Mg2CdHgSe4 in I-4 by DFT (r2SCAN) → mh* (harmonic average over directions) 0.528 mₑ, Voigt–Reuss–Hill shear modulus 16.10 GPa, aggregate Young's modulus Y (VRH) 43.64 GPa, second-order elastic constant C11 61.95 GPa, second-order elastic constant C12 44.24 GPa, second-order elastic constant C13 44.39 GPa
GaB3N3P in P3m1 by WC → mh* (harmonic average over directions) 0.361 mₑ
PbCdSn2S4 in Pm, sheet, 2 layers by rVV10 (remark: doubtful: the gap is so narrow that the bands may be inverted) → mh* (harmonic average over directions) 0.319 mₑ
Hf2TiS4Se2 in C2/m by optPBE-vdW (remark: doubtful: the gap is so narrow that the bands may be inverted) → mh* (harmonic average over directions) 0.220 mₑ
germanous oxide (GeO) in Imm2, freestanding sheet, 2 ML by r²SCAN+rVV10 (remark: doubtful) → mh* (harmonic average over directions) 3.076 mₑ
YSc2N3 in Cmcm by TASK → mh* (harmonic average over directions) 0.365 mₑ
MgTa2Se4 in Pnnm by DFT (r2SCAN) → mh* (harmonic average over directions) 0.620 mₑ, Voigt–Reuss–Hill shear modulus 51.34 GPa, aggregate Young's modulus Y (VRH) 127.6 GPa, ν_VRH 0.242, vL (polycrystal) 4.309 km s⁻¹, transverse wave speed cT in a polycrystalline solid 2.512 km s⁻¹
CsKNa2Se2 in P4mm by optB88-vdW → mh* (harmonic average over directions) 1.136 mₑ
V2CdBr6 in C2/m by DFT (LDA) (remark: not the ground state; doubtful) → mh* (harmonic average over directions) 4.142 mₑ
aluminium trichloride (AlCl3) in R-3, freestanding sheet, 1-layer by r²SCAN+rVV10 (remark: doubtful) → mh* (harmonic average over directions) 1.907 mₑ
GeSSe in Pccm by rVV10 → mh* (harmonic average over directions) 2.128 mₑ, ω_max(Γ) of the simulation cell 405.5 cm⁻¹
BaSn2Te3 in P-3m1 by optB88-vdW → mh* (harmonic average over directions) 0.188 mₑ
Hf4TiSSe9 in Cm by r²SCAN+rVV10 → mh* (harmonic average over directions) 0.254 mₑ
SnSi3O8 in P3m1 by hybrid DFT (HSE06) → mh* (harmonic average over directions) 2.131 mₑ
CdMn2Br6 in C2/m by r²SCAN+rVV10 (remark: doubtful) → mh* (harmonic average over directions) 1.744 mₑ
Ba5SrS5O in Cm by DFT (PBEsol) → mh* (harmonic average over directions) 0.599 mₑ, Ba5SrO6–Ba5SrS6 mixing energy (C2/m endmembers as reference) 55.77 meV/atom
CsKAs2F8 in C2 by DFT (r2SCAN) (remark: doubtful) → mh* (harmonic average over directions) 6.753 mₑ
SrThCl6 in R-3 by TASK (remark: doubtful) → mh* (harmonic average over directions) 4.317 mₑ
CaMgSn2O6 in R3 by vdW-DF-C09 (remark: doubtful) → mh* (harmonic average over directions) 2.894 mₑ
ScNbCo2Sb2 in Pmn21 by SOGGA (remark: doubtful) → mh* (harmonic average over directions) 1.164 mₑ
AlIn7Se8 in Cm by r²SCAN+D3(BJ) → mh* (harmonic average over directions) 0.270 mₑ, InSe–AlSe mixing energy (P63/mmc endmembers as reference) 2.876 meV/atom
Sc2Ag2HfZrS8 in C2/m by MGGAC → mh* (harmonic average over directions) 0.465 mₑ
SrCaScAgTe4 in P2/m by MN15-L → mh* (harmonic average over directions) 0.450 mₑ
BaMgO2 in P4/nmm by HISS (remark: doubtful) → mh* (harmonic average over directions) 1.339 mₑ